First-principles data

Ge3Si (R3m) | DFT (PBE) | calculated gap between filled and empty levels: 0.185 eV
Ru3TiAl2 (P-3m1) | DFT (PBEsol) | volume: 13.5 Å³/atom
CoFe, (010) film, about 12 Å thick ({110} on the underlying cubic axes), with W for the outermost Fe | WC | work function: 4.95 eV
Ga2Pt9Sn (P-3m1) | DFT (PBEsol) | density of states within about 0.4 eV of the Fermi level: 0.476 states/eV per atom | energy of mixing from Pt3Ga and Pt3Sn in the Pm-3m structure: -0.430 meV/atom
GaGe2SbTe5 (P3m1), neutral Sb-on-Ge antisite (site 1 of 2), 36-atom cell, from the pure elements | DFT-LDA (remark: doubtful: it includes the strain energy of another functional's geometry) | formation energy: -0.40 eV
HfO3SZr (Amm2) | SevenNet-0 (machine-learned potential) | highest zone-centre vibration of the computed cell: 650.5 cm⁻¹
GaSe, neutral Ga vacancy in a sheet, 36-atom cell | DFT (PBE) | work function: 5.62 eV
TaN (P-62m), (10-10) surface, 7.5 Å film | DFT (PBEsol) | mean distance to the nearest neighbour: 2.078 Å | distance between the film's outermost nuclei: 5.590 Å | shortest distance between two atoms: 2.043 Å
LiO3Ta (Cmcm), O-site F (next to 2 Li and 1 Ta), 8.33% F | DFT (PBEsol) (remark: doubtful: the moment doesn't fit the electron count, so bands are partly filled on this k-mesh) | net spin moment of the cell: 0.591 μB | largest spin moment on one atom: 0.124 μB
BrClLi6O2 (P4/mmm), neutral Li vacancy defect (2-fold site), 30-atom cell | HSEsol | calculated widest gap near the Fermi level: 5.097 eV | calculated gap between filled and empty levels: 0.272 eV | net spin moment of the cell: 1 μB | largest spin moment on one atom: 0.364 μB
PbTe, (010)-oriented film, about 8 Å thick, with Se for the outermost Te | HSEsol | electron affinity: 4.29 eV
MoS3SeW (Cm), Mo-site Fe (next to 5 S and 1 Se), 1 in 4 | r2SCAN+D3(BJ) | net spin moment of the cell: 2.001 μB | largest spin moment on one atom: 2.380 μB